{"formula": "CoMgAs", "sg": "Pnma", "case": "(0 1 0) facet, slab thickness = 3.9 Å", "xc": "DFT-HSE06", "remark": "doubtful: it includes the strain energy of another functional's geometry", "γ_surf [J/m²]": 1.12}
{"formula": "GaInO2", "sg": "R-3m", "case": "(11-20) facet, slab thickness = 4.5 Å", "xc": "HISS", "remark": "doubtful: it includes the strain energy of another functional's geometry", "γ_surf [J/m²]": 1.40}
{"formula": "diyttrium carbide (Y2C)", "sg": "P-3m1", "case": "(11-20) facet, slab thickness = 7.1 Å", "xc": "DFT-PBEsol", "γ_surf [J/m²]": 1.23}
{"formula": "Y5GaAl4", "sg": "P4/mmm", "case": "(101) surface, 10.5 Å film", "xc": "DFT-r2SCAN", "γ_surf [J/m²]": 1.39}
{"formula": "Pd4As", "sg": "P-421c", "case": "(0 0 1) facet, slab thickness = 8.5 Å", "xc": "PET-OMat-S (machine-learned potential)", "γ_surf [J/m²]": 1.30}
{"formula": "In3AuBa", "sg": "I4mm", "case": "(1 0 0) facet, slab thickness = 7.1 Å", "xc": "DFT-HSE06", "remark": "doubtful: it includes the strain energy of another functional's geometry", "γ_surf [J/m²]": 0.67}
{"formula": "Hg2Cd2STe3", "sg": "R3m", "case": "(11-20) facet, slab thickness = 11.2 Å", "xc": "SCAN+rVV10", "remark": "doubtful: it includes the strain energy of another functional's geometry", "γ_surf [J/m²]": 0.25}
{"formula": "PdSrP", "sg": "P63/mmc", "case": "(11-20) facet, slab thickness = 8.2 Å", "xc": "DFT-PBEsol", "γ_surf [J/m²]": 1.17}
{"formula": "Cd4HgS4Se", "sg": "R3m", "case": "(11-20) surface, 8.3 Å film", "xc": "PET-OMAD-S (machine-learned potential)", "γ_surf [J/m²]": 0.35}
{"formula": "Sn2In5", "sg": "C2/m", "case": "(0 0 1) facet, slab thickness = 22.1 Å", "xc": "DFT-r2SCAN", "remark": "doubtful: it includes the strain energy of another functional's geometry", "γ_surf [J/m²]": 0.38}
{"formula": "MgSrSe2", "sg": "R-3m", "case": "(10-10) facet, slab thickness = 9.5 Å", "xc": "PET-MAD-S 1.6 (machine-learned potential)", "remark": "doubtful: the cells may differ in a second way, such as a distortion that only some of them made, so their differences needn't come from the stated change", "γ_surf [J/m²]": 0.83}
{"formula": "Hf4SiP", "sg": "P4/mcc", "case": "(1 0 1) facet, slab thickness = 8.1 Å", "xc": "DFT-r2SCAN", "γ_surf [J/m²]": 2.22}
{"formula": "Nb2Ti2C3", "sg": "C2/m", "case": "(0 0 1) facet, slab thickness = 15.8 Å", "xc": "r2SCAN+SOC", "remark": "doubtful: it includes the strain energy of another functional's geometry", "γ_surf [J/m²]": 2.57}
{"formula": "Al4YMg", "sg": "Immm", "case": "(1 0 0) facet, slab thickness = 6.7 Å", "xc": "DFT-PBEsol", "γ_surf [J/m²]": 1.19}
{"formula": "BiGaSe3", "sg": "P21/m", "case": "(110) surface, 13.9 Å film", "xc": "DFT-HSE06", "γ_surf [J/m²]": 0.17}
{"formula": "Na2CuF4", "sg": "P21/c", "case": "(010) surface, 13.8 Å film", "xc": "CHGNet 0.3.0 (machine-learned potential)", "γ_surf [J/m²]": 0.38}